formula & method & remark & result \\
\hline
hexagonal CdS (0001)B/InAs (111)A interface & r²SCAN+rVV10 with HSE06 band edges & - & VBO (CdS − InAs) -1.09 eV; CBO (CdS − InAs) 0.81 eV \\
AgAlTe$_2$ (110)/ZnSnSb$_2$ (110) interface & r²SCAN+rVV10 & not checked against measurements & VBO (AgAlTe$_2$ − ZnSnSb$_2$) -0.78 eV; CBO (AgAlTe$_2$ − ZnSnSb$_2$) 0.74 eV \\
AgI (110)/ZnSnSb$_2$ (110) interface & r²SCAN+rVV10 & not checked against measurements & VBO (AgI − ZnSnSb$_2$) -0.91 eV; CBO (AgI − ZnSnSb$_2$) 0.58 eV \\
R-3c Al2O3(01-12) on Fmmm Cs2P3(001) & r²SCAN+rVV10 with HSE06 band edges & - & VBO (Al$_2$O$_3$ − Cs$_2$P$_3$) -6.24 eV; CBO (Al$_2$O$_3$ − Cs$_2$P$_3$) 0.57 eV \\